Simulation summary

FeNi₂ (space group I4/mmm) by MACE-MPA-0 (machine-learned potential) => bulk modulus 187 GPa
antifluorite K₂S, (111)-oriented surface, 4.2 Å thick film by HSE06@PBE => theoretical smallest direct gap 3.010 eV
Hf₂CN (space group R-3m), (11-20)-oriented surface, 4.8 Å thick film by r²SCAN => work function 3.40 eV
GaAlPAs (space group P3m1), neutral Asᵢ center, calculated in a cell of 36 atoms by AM05 (remark: doubtful) => net spin moment of the cell 0.116 μB, largest spin moment on one atom 0.039 μB
In₆As₅Sb (space group P3m1), S_As center (site 1 of 5), sublattice concentration 1/15 by r²SCAN => lattice constant a 4.390 Å, lattice constant c 21.36 Å, mean distance from the doped site to its 4 nearest neighbours 2.695 Å, change in volume per atom 0.301 %
WMo₃S₈ (space group Pmm2) by r²SCAN+rVV10 => theoretical widest gap near the Fermi level 0.964 eV, theoretical gap between filled and empty levels 0.964 eV
MgCd₂O₃ (space group P3m1), (11-20)-oriented surface, 5.2 Å thick film by r²SCAN => surface energy 1.01 J/m2
wurtzite CdO, (10-10)-oriented surface, 15.7 Å thick film by PBE+D3(BJ) (remark: doubtful: it includes the strain energy of another functional's geometry) => surface energy 1.09 J/m2 [lab value: CdO (Fm-3m): mean surface energy = 0.5 J/m² (rough surface enthalpy from heat of dissolution of powder, heat of solution calorimetry)]
CeMn₂Ge₂ (space group I4/mmm), (100)-oriented surface, 3.9 Å thick film by PBEsol (remark: doubtful) => surface energy 1.80 J/m2
HfGeZrTiO₈ (space group Pm) by PBEsol => theoretical band gap 1.90 eV
NiHfO₃ (space group R-3) by CHGNet 0.3.0 (machine-learned potential) => elastic constant C44 50.29 GPa, highest zone-centre vibration of the computed cell 608.8 cm⁻¹, Poisson's ratio (Hill average) 0.329, longitudinal speed of sound in a polycrystal 5.009 km/s, transverse speed of sound in a polycrystal 2.529 km/s, elastic Debye temperature 373.8 K
SnO₂ (space group P3₂21), (0001)-oriented surface, 6.3 Å thick film by LDA => electron affinity 6.48 eV [lab value: SnO2 (P42/mnm): electron affinity = 4.9 eV]